Computed values

r²SCAN molecular dynamics run on AlN in P63mc, recoiling Al atom, wurtzite structure, bonded to 4 N, 192-atom cell at 0 K, kicked about 3° off [10-10], 59° from pointing at a bonded neighbour, on a line that passes 0.5 Å from the N atom 3.6 Å ahead, one trajectory after a recoil of 97.2 eV finished: E_kin of the PKA at 35.63 fs = 0.14 eV, E_kin of the PKA at 54.58 fs = 0.27 eV, E_kin of the PKA at 82.19 fs = 0.34 eV, E_kin of the PKA at 122.27 fs = 1.00 eV, E_kin of the PKA at 179.98 fs = 0.97 eV, E_kin of the PKA at 270.8 fs = 0.14 eV
r²SCAN molecular dynamics run on Si2N2O, recoiling N atom, sinoite structure, axes c < b < a, bonded to 3 Si, 200-atom cell at 0 K, kicked about 3° off [-100], 76° from pointing at a bonded neighbour, on a line that passes 0.2 Å from the N atom 3.9 Å ahead, one trajectory after a recoil of 18.8 eV finished: E_kin of the PKA at 2.8 fs = 17.37 eV, E_kin of the PKA at 3.5 fs = 16.74 eV, E_kin of the PKA at 5.65 fs = 14.46 eV, E_kin of the PKA at 7.92 fs = 11.61 eV, E_kin of the PKA at 12.22 fs = 6.41 eV, E_kin of the PKA at 17.85 fs = 3.49 eV
r²SCAN molecular dynamics run on Sb2Te3, primary knock-on antimony atom, tetradymite structure, PKA bonded to 6 Te, 140-atom supercell at 0 K, r2SCAN+rVV10 lattice, recoil along [-0.84 1 -0.16 -0.28], 14° from the nearest bond direction, impact parameter 0.8 Å with the Te atom 3.1 Å ahead, single trajectory at 10.9 eV recoil energy finished: E_kin of the PKA at 7.9 fs = 10.69 eV, E_kin of the PKA at 10.64 fs = 10.49 eV, E_kin of the PKA at 16.19 fs = 9.80 eV, E_kin of the PKA at 25.08 fs = 7.29 eV, E_kin of the PKA at 36.42 fs = 2.61 eV, E_kin of the PKA at 53.99 fs = 0.99 eV
r²SCAN molecular dynamics run on AlF3, recoiling F atom, α-AlF3 structure, bonded to 2 Al, 176-atom cell at 0 K, kicked about 3° off the line of one of its bonds, towards that neighbour, 3° from pointing at a bonded neighbour, 124° from the c axis, on a line that passes 0.1 Å from the Al atom 1.8 Å ahead, one trajectory after a recoil of 56.3 eV (remark: the pseudopotentials are a few % off in the closest collision) finished: E_kin of the PKA at 342.76 fs = 0.17 eV
r²SCAN molecular dynamics run on HfO2, primary knock-on oxygen atom, m-phase (baddeleyite), a < b < c, β = 99°, 4 hafnium neighbours, supercell of 192 atoms at 0 K, launched ~3° off one bond's line, facing away from that neighbour, 43° from pointing at a bonded neighbour, angle to c 129°, closest approach of the path line 0.9 Å to the O atom 3.7 Å ahead, single 35.7 eV recoil event finished: E_kin of the PKA at 312.52 fs = 0.57 eV, E_kin of the PKA at 469.54 fs = 0.02 eV, E_kin of the PKA at 702.04 fs = 0.05 eV, E_kin of the PKA at 1054.53 fs = 0.03 eV
r²SCAN molecular dynamics run on InGaAs2, recoiling In atom, CuAu-ordered zinc blende structure, bonded to 4 As, 144-atom cell at 0 K, kicked about 3° off [-1-1-1], 67° from pointing at a bonded neighbour, on a line that passes 2.1 Å from the As atom 4.3 Å ahead, one trajectory after a recoil of 9.09 eV (remark: may be off, as a trajectory didn't conserve energy well) finished: E_kin of the PKA at 8.04 fs = 8.69 eV, E_kin of the PKA at 10.99 fs = 8.45 eV, E_kin of the PKA at 16.99 fs = 8.01 eV, E_kin of the PKA at 23.17 fs = 7.55 eV, E_kin of the PKA at 32.79 fs = 6.89 eV, E_kin of the PKA at 49.94 fs = 5.65 eV
r²SCAN molecular dynamics run on InGaZnO4, primary knock-on oxygen atom, layered, Ga/Zn-ordered structure, axes b < a < c, bonded to 2 Ga and 2 Zn, 182-atom cell at 0 K, kicked about 3° off [-100], 58° from pointing at a bonded neighbour, on a line that passes 0.5 Å from the Ga atom 3.9 Å ahead, one trajectory after a recoil of 24.8 eV (remark: may be off, as a trajectory didn't conserve energy well) finished: E_kin of the PKA at 314.54 fs = 0.05 eV, E_kin of the PKA at 468.28 fs = 0.05 eV
r²SCAN molecular dynamics run on WSe2, primary knock-on selenium atom, 2H polytype, 3-fold W-coordinated, 150-atom supercell at 0 K, r2SCAN+rVV10 lattice constants, recoil ~3° off a bond axis, pointing towards that neighbour, 3° from the nearest bond direction, 46° from the c axis, impact parameter 0.1 Å to the W atom 2.5 Å ahead, single trajectory at a 35.7 eV recoil finished: E_kin of the PKA at 692.94 fs = 0.62 eV, E_kin of the PKA at 1040.77 fs = 0.50 eV